| compound | theory | remark | result |
|---|---|---|---|
| β-Al0.75In0.5Ga0.75O3/β-Ga2O3 on β-Ga2O3(010) | a dielectric-dependent hybrid + SOC | this method failed a lab check: barrier for holes | hole barrier from the first layer into the second 0.0537 eV |
| InOBr on SnS2 | r2SCAN+rVV10 with HSE06 band edges | this method failed a lab check: barrier for holes | hole barrier from the lower sheet into the upper 0.575 eV |